First-principles data

Q: What does PBEsol give for TaNb5As2P4 [Imm2] (+1% uniaxial strain along [001], other dimensions held)?
A: The density of electronic states g(E) within roughly 0.4 eV on either side of the Fermi level is 0.271 states/eV per atom, the E_strained − E_unstrained is 1.158 meV/atom and the axial stress under uniaxial loading (tensile positive) is 2.661 GPa.

Task: estimate the PBEsol result for GeSi₅ [P3m1, #156] (at 3 gigapascals).
Answer: a-axis length 3.836 Å, lattice parameter c 9.382 Å, calculated density 2.960 g cm⁻³, avg. NN distance r_NN 2.337 Å, smallest first-neighbour distance of germanium 2.361 Å and first-shell Ge bond distance (max.) 2.381 Å

Q: What does LDA give for 2H-tungsten diselenide [P6₃/mmc, #194] (+1.2% (0001) biaxial strain)?
A: The E_strained − E_unstrained is 3.803 meV/atom and the average in-plane stress (tensile positive) is 2.846 GPa.

Q: What does PBEsol give for YScAlN₃ (yttrium scandium aluminum nitride) [Cm, #8]?
A: The E_f is -1.61 eV per atom.

Q: What does PET-MAD-S 1.6 (machine-learned potential) give for Nb4AsP3 [Cm]?
A: The ΔE relative to the C2 configuration is -4.904 meV/atom.

Task: estimate the PBEsol result for CdMnSe2 [Pm] (+2% biaxial strain in the (100) plane).
Answer: effective mass of electrons 0.14 m_0

Task: estimate the PET-OMat-S (machine-learned potential) result for Pt₂Ni₂GeSi₃ [Pm, #6].
Answer: compression modulus 157 GPa

Q: What does PBE give for NbVN₂ (niobium vanadium nitride) [Imm2, #44]?
A: The calculated bandgap energy is 0.00 eV.

Q: What does mBJ give for Sc₃In₃AlN₇ (scandium indium aluminum nitride) [Cm, #8] (+2% (001) biaxial strain)?
A: The harmonic mean of the directional hole effective masses is 1.028 m_0.

Q: What does PBEsol+D3 give for CdMg₄SSe₄ [Imm2, #44]?
A: The harmonic mean of the directional hole effective masses is 0.529 m_0.

Task: estimate the PBE result for MgC₆ (magnesium carbide) [P6/mmm, #191] (constrained to the InC₆ lattice).
Answer: density of electronic states g(E) within roughly 0.2 eV on either side of the Fermi level 0.099 states/eV per atom

Task: estimate the TPSS result for intermetallic Ag₄CuInSn₂ [Pm, #6] (remark: doubtful: it includes the strain energy of another functional's geometry).
Answer: E_f 0.02 eV per atom

Task: estimate the HSE06@PBE result for Al₄Te₂SeS [P3m1, #156] (at 4 gigapascals).
Answer: calculated direct band gap 1.974 eV

Task: estimate the r2SCAN result for intermetallic AgCu₅Sn₂ [Pmm2, #25] (+0.8% (001) biaxial strain).
Answer: a-axis length 4.364 Å, calculated density 9.162 g cm⁻³, avg. NN distance r_NN 2.649 Å and strain perpendicular to the (001) plane -0.875 %

Task: estimate the r2SCAN+D3(BJ) result for Zn₄S₃Te [P3m1, #156].
Answer: polycrystalline shear modulus in the Voigt-Reuss-Hill approximation 32.54 GPa, aggregate Young's modulus Y (VRH) 84.75 GPa, elastic stiffness c11 117.4 GPa, elastic stiffness c12 51.64 GPa and elastic stiffness c13 40.52 GPa

Q: What does PBEsol give for intermetallic CoIrAl₂ [Pmma, #51]?
A: The cell volume per atom is 12.8 Å³/atom.